| Compound | Space group | Theory | a [Å] | Lattice parameter c [Å] | Crystal density [g cm⁻³] | Mean NN distance [Å] | Shortest bond length from Si to its first coordination sphere [Å] | Longest Si–neighbour distance in the first coordination sphere [Å] |
|---|---|---|---|---|---|---|---|---|
| CdGe2SiTe5 | P3m1, No. 156 | rev-vdW-DF2 | 4.134 | 16.45 | 6.298 | 2.884 | 2.782 | 3.017 |